Simulation summary

crystal & system & theory & remark & result \\
\hline
CH3OH + Cl → CH3O + HCl reaction with all species adsorbed on Ir(111) & - & rev-vdW-DF2 & - & TS O···H distance (bond cleavage) 3.49 Å; dTS(H-Cl), forming bond 1.31 Å; modulus of the imaginary harmonic frequency of the transition structure on a rigid slab 140 cm⁻¹; Bader charge on the adsorbate in the transition state (net) -0.27 e; ZPE correction to the forward barrier -0.17 eV \\
lone Mo ad-atom directly on GaAs(110), with no layer in between & including any reaction with the surface & HSE06+D3(BJ)//r²SCAN+rVV10 & the same calculation in r2SCAN+rVV10 missed its lab check; it reacts with the surface, and a lower structure may well be missing; the program warned about an electronic state & Eb = E_slab + E_atom − E_slab+atom 2.92 eV \\